DFT results

- isolated neutral Be–Mo diatomic system, lowest electronic state found, head-on collision, vs. center-of-mass energy: scalar-relativistic Hartree-Fock (remark: not checked against measurements) distance of closest approach (at 1000 eV) 0.3536 Å, distance of closest approach (at 3000 eV) 0.2112 Å
- an isolated pair of neutral Ar and Ga atoms, lowest electronic state found, head-on collision, by centre-of-mass energy: scalar-relativistic LDA (remark: not checked against measurements) distance of closest approach (at 1 eV) 2.129 Å, distance of closest approach (at 3 eV) 1.859 Å, distance of closest approach (at 10 eV) 1.548 Å, distance of closest approach (at 30 eV) 1.271 Å, distance of closest approach (at 100 eV) 0.970 Å, distance of closest approach (at 300 eV) 0.720 Å